DFT results

With r²SCAN+rVV10, we obtain for P on Te's site in zinc-blende CdTe (F-43m) a phosphorus Bader net charge at a total defect charge of -1 of -0.84 e.

With r²SCAN, we obtain for P on Se's site in Zn4SeS3 (P-43m) (an ordered alloy) (remark: this charge state isn't settled) a phosphorus Bader net charge at a total defect charge of +1 of -0.39 e.

With r²SCAN+rVV10, we obtain for the P$_{\mathrm{Sb}}$ defect in stibnite diantimony trisulfide (#62) (4c Wyckoff site, 6 S neighbors, mean distance 2.84 Å) a phosphorus Bader net charge at a total defect charge of +2 of 1.55 e, a phosphorus Bader net charge at a total defect charge of 0 of 0.89 e and a phosphorus Bader net charge at a total defect charge of -2 of 0.46 e.